At the r2SCAN meta-GGA level, La substituting for W (12-fold site) in W (Pm-3n) (12.5% La) shows a cell parameter a of 5.192 angstrom, a ⟨d⟩ from the doped site to its 12 NNs of 2.927 angstrom and a relative change in volume per atom of 8.462 %.

At the r²SCAN+rVV10 level, a (1 0 0)-oriented Ru3CoAl4 surface (I4/mmm, #139) (10.4 Å thin film) shows a workfunction of 4.87 eV.

According to r2SCAN meta-GGA, a (1 1 0)-oriented Zr2AsN surface (P4/mmm, #123) (5.0 Å thin film) has a surface energy of 0.02 J m⁻².

According to HSEsol, ScPd (Cmcm, #63) has a computed VBM–CBM gap of 0.00 eV. Experiment gives ScPd (CsCl type, Pm-3m) a band gap of 0 eV (a metal, no gap).

According to r2SCAN meta-GGA, a neutral O interstitial in A15 Ta3Pt (32-atom simulation cell) has a maximum change in position of a host atom of 0.162 angstrom.

At the r²SCAN+D3(BJ) level, W3Se4STe (Cm, #8) shows a direction-averaged hole mass mh (harmonic mean) of 0.864 mₑ and a mixing energy relative to W3Se5Te and W3S5Te in the Cm structure of 0.535 meV atom⁻¹.

According to r²SCAN+SOC, Sc on the Hf site in HfAg3S4 (P-43m, #215) (1/4 substitution) has a density of states within about 0.4 eV of the Fermi energy of 0.732 states/eV per atom.

At the r²SCAN+rVV10 level, MnHfF6 (R-3, #148) (remark: doubtful: it relaxed to a cell whose proportions differ from the given one's by over 8%) shows a maximum local spin moment of 4.433 μB.

At the AM05 level, FeCo5Pt6 (P4/mmm, #123) shows a density of states within about 0.4 eV of the Fermi energy of 1.087 states/eV per atom, a DOS spin polarization near EF of -57.14 % and a maximum local spin moment of 2.893 μB.

At the HSE06 hybrid DFT level, the (110) surface of RbSb2Se4 (P-1) (10.6 Å film) shows an electron affinity of 2.95 eV.

At the DFT-LDA level, Al on the Ga site in V5Ga2Si (I4/mcm, #140) (Al doping level: 12.5%) shows a density of states within about 0.4 eV of the Fermi energy of 0.640 states/eV per atom.

At the DFT (PBEsol) level, a (0 1 0)-oriented HgZn3Te4 surface (Cm, #8) (4.4 Å thin film) shows an IP of 5.28 eV.

According to DFT (PBEsol), Ca5MgTeS5 (Cm, #8) (remark: doubtful) has an electron effective mass of 0.41 mₑ.

According to r2SCAN meta-GGA, Mg7Pd2Ag (P3m1, #156) has a volume per atom of 20.2 Å3/atom.

According to OFR2, neutral Sn on the Se site in Sc4SnC2Se (P-6m2, #187) (32-atom simulation cell) has a density of states within about 0.4 eV of the Fermi energy of 0.285 states/eV per atom.

According to r2SCAN meta-GGA, a neutral O vacancy (site 3 of 8) in ScAlNb2O8 (Cm) (36-atom cell, from the pure elements) has an E_f of 6.28 eV.